[rev-vdW-DF2] surface reaction cyclo[C(CH(CH3)2)CH2CH2C(CH3)CHCH](a) → cyclo[C(CH(CH3)2)CHCH2C(CH3)CHCH](a) + H(a) on the Ru(0001) facet: length of the breaking C-H bond in the transition state = 1.48 angstrom, imaginary frequency of the transition state (magnitude, rigid slab) = 903 cm^-1, q_ads(TS), net Bader charge = -0.36 e, ZPE difference between transition state and initial state = -0.10 eV
[rev-vdW-DF2] the reaction cod* + O* → cyclo[CCH2CH2CHCHCH2CH2CH]* + OH* on Ir(211), cod: 1,5-cyclooctadiene: length of the breaking C-H bond in the transition state = 1.41 angstrom, forming H-O bond distance at the TS = 1.17 angstrom, imaginary frequency of the transition state (magnitude, rigid slab) = 1310 cm^-1, q_ads(TS), net Bader charge = -0.53 e, ZPE difference between transition state and initial state = -0.15 eV
[rev-vdW-DF2] elementary step CH2C* → CHC* + H* on the Ru/Si-terminated (110) surface of RuSi in the CsCl structure type: length of the breaking C-H bond in the transition state = 1.62 angstrom, imaginary frequency of the transition state (magnitude, rigid slab) = 742 cm^-1, q_ads(TS), net Bader charge = -1.10 e, ZPE difference between transition state and initial state = -0.17 eV
[rev-vdW-DF2] the reaction C2H4* → CH2CH* + H* on Si-terminated NiSi2(111): length of the breaking C-H bond in the transition state = 1.72 angstrom, imaginary frequency of the transition state (magnitude, rigid slab) = 507 cm^-1, q_ads(TS), net Bader charge = -1.62 e, ZPE difference between transition state and initial state = -0.18 eV